DFT results

c-Si, Ti interstitial, global-minimum configuration found for each charge state / HSE06 (remark: a charge isn't stable at this strain) / change in formation energy at +2% biaxial strain in the (001) plane in the most favourable orientation (charge +2, Fermi level at the valence band top): 171 meV